Simulation summary

[HSE06-D3(BJ)//r2SCAN+rVV10] SiOCH model surface of methylated a-SiO2 (2.8 Si-CH3/nm², 1.4 OH/nm²), reaction O-H* + Ru(PhEt)(Et-chd) → O-Ru(PhEt)(Et-chd·H)* (Ru(PhEt)(Et-chd) = (1-ethyl-1,4-cyclohexadiene)(ethylbenzene)ruthenium) at a full inhibitor layer of butylphosphonic acid (bound by BuPO3H2 + OH* → PC4H10O3* + H2O; 0.7 per nm²), lateral cell area: 1.45 nm² (remark: not checked against measurements; one patch of a glass that a learned potential made; the slab may have a lower form): ΔETS (vs. separated reactants) = 1.00 eV, activation energy Ea referenced to the adsorbed state = 2.03 eV, increase in TS energy caused by the inhibitor, relative to the uninhibited surface, each at its best site = 0.50 eV, ΔE, separated reactants → adsorbed products = 0.13 eV
[rev-vdW-DF2//r2SCAN+rVV10] bare (110) face of tungsten, reaction [C2H3O2]* + Mo(CO)6 → [C2H3O2]Mo(CO)5* + CO at a full inhibitor layer of acetic acid (bound by AcOH → C2H3O2* + ½ H2; 7.4 per nm²), less one molecule per cell,, lateral cell area: 1.48 nm² (remark: not checked against measurements; a lower path may exist): ΔETS (vs. separated reactants) = 1.79 eV, activation energy Ea referenced to the adsorbed state = 2.10 eV
[rev-vdW-DF2 on r2SCAN+rVV10 geometries] organosilicate glass (SiCOH) with one methyl group to each Si (modelled as Si22C22O33H66), reaction Si-O + HCl → Si-Cl + H-O of one molecule with one Si-O bond, at one 1.64 Å bond picked for a low transition state, with the attacked Si bonded to O at 1.62, O at 1.64, O at 1.65 and C at 1.84 Å, and the leaving O to 2 Si at an angle of 127° to the bond (remark: barely checked against measurements; the glass is a bond-switching model; probably about 0.2 eV too low, to judge by coupled cluster on molecules): ΔE‡ (relative to the separated gas molecule and glass) = 0.75 eV, activation barrier ΔE‡ referenced to the molecule's most stable precursor state at the bond = 1.24 eV
[ωB97M-V//r2SCAN+rVV10] amorphous Si3N4 with 4.3 NH2 and 4.3 NH per nm², reaction [CH3O3S]* + Hf(NMe2)4 → NMe2* + [CH3O3S]Hf(NMe2)3 (Hf(NMe2)4 = tetrakis(dimethylamido)hafnium) at a full inhibitor layer of methanesulfonic acid (bound by MeSO3H + NH2* → CH3SO3* + NH3; 3.4 per nm²), 1.16 nm² cell (remark: not checked against measurements; a higher saddle may lie on the way; an unconfirmed saddle; its edge-sharing tetrahedra may be unusually reactive; one patch of a glass that a learned potential made; the slab has a lower form): ΔETS (vs. separated reactants) = 2.72 eV, activation energy Ea referenced to the adsorbed state = 3.67 eV
[rev-vdW-DF2//r2SCAN+rVV10] bare (111) face of copper, reaction MoCl5 → MoCl4* + Cl* at a full inhibitor layer of butylphosphonic acid (bound by BuPO3H2 → PC4H10O3* + ½ H2; 5.4 per nm²), lateral cell area: 1.48 nm² (remark: not checked against measurements; a higher saddle may lie on the way; a lower path may exist; from a constrained structure, not a true saddle; the inhibitors move aside, over an unknown barrier; the top may be a constrained point on the way into the layer): ΔETS (vs. separated reactants) = 2.62 eV, increase in TS energy caused by the inhibitor, relative to the uninhibited surface, each at its best site = 5.01 eV
[rev-vdW-DF2//r2SCAN+rVV10] bare Ru(0001), reaction Ru(PhEt)(Et-chd) → Ru(PhEt)* + Et-chd* (Ru(PhEt)(Et-chd) = (1-ethyl-1,4-cyclohexadiene)(ethylbenzene)ruthenium) at a full inhibitor layer of (dimethylamino)trimethylsilane (bound by SiMe3(NMe2) → SiC5H14N* + ½ H2; 1.9 per nm²), less one molecule per cell,, 1.57 nm² cell (remark: not checked against measurements; from a constrained structure, not a true saddle; the inhibitors move aside, over an unknown barrier): ΔETS (vs. separated reactants) = -0.55 eV, activation energy Ea referenced to the adsorbed state = 0.63 eV, increase in TS energy caused by the inhibitor, relative to the uninhibited surface, each at its best site = 1.11 eV
[rev-vdW-DF2 on r2SCAN+rVV10 geometries] Si27C18O45H54 model of organosilicate glass (SiCOH) with a methyl-to-silicon ratio of 2:3, reaction Si-CH3 + H2S → Si-SH + CH4 of one molecule with one Si-CH3 bond, mean value for 3 representative bonds (remark: barely checked against measurements; the glass is a bond-switching model; probably about 0.2 eV too low, to judge by coupled cluster on molecules): ΔE‡ (relative to the separated gas molecule and glass) = 2.25 eV, activation barrier ΔE‡ referenced to the molecule's most stable precursor state at the bond = 2.47 eV
[ωB97M-V//r2SCAN+rVV10] amorphous HfO2 with 6.7 OH/nm², reaction O-H* + HfCp2Me2 → O-Hf(C5H5)2Me* + CH4 (HfCp2Me2 = bis(cyclopentadienyl)dimethylhafnium) at a full inhibitor layer of bis(dimethylamino)dimethylsilane (bound by SiMe2(NMe2)2 + H* → SiC4H12N* + C2H7N; 1.7 per nm²), less one molecule per cell,, lateral cell area: 1.19 nm² (remark: not checked against measurements; one patch of a glass that a learned potential made): ΔETS (vs. separated reactants) = -0.09 eV, activation energy Ea referenced to the adsorbed state = 1.21 eV, increase in TS energy caused by the inhibitor, relative to the uninhibited surface, each at its best site = 0.24 eV, ΔE, separated reactants → adsorbed products = -2.49 eV, reaction energy to the fully separated products, referenced to the separated reactants = -2.22 eV
[optB88-vdW//r2SCAN+rVV10] amorphous Al2O3 with 7.2 OH/nm², reaction OH* + phenol → OPh* + H2O, lateral cell area: 1.11 nm² (remark: r2SCAN+rVV10 missed its lab check on barriers; one patch of a glass that a learned potential made; the slab has a lower form): ΔETS (vs. separated reactants) = -0.51 eV
[rev-vdW-DF2//r2SCAN+rVV10] bare C54-TiSi2(001), reaction C3H9Si* + H2 → C3H10Si + H* at a full inhibitor layer of (dimethylamino)trimethylsilane (bound by SiMe3(NMe2) → SiC3H9* + C2H6N*; 1.3 per nm²), 1.57 nm² cell (remark: r2SCAN+rVV10 missed its lab check on layers' densities and losses; a higher saddle may lie on the way; the slab has a lower form): ΔETS (vs. separated reactants) = 0.22 eV
[optB88-vdW//r2SCAN+rVV10] clean TiN (100) facet, reaction [C4H9S]* + TiCl4 → Cl* + [C4H9S]TiCl3* at a full inhibitor layer of butanethiol (bound by BuSH → C4H9S* + ½ H2; 5.6 per nm²), lateral cell area: 1.78 nm² (remark: not checked against measurements; a higher saddle may lie on the way; from a constrained structure, not a true saddle; the reference layer relaxed to a lower form; the top may be a constrained point on the way into the layer): ΔETS (vs. separated reactants) = 2.30 eV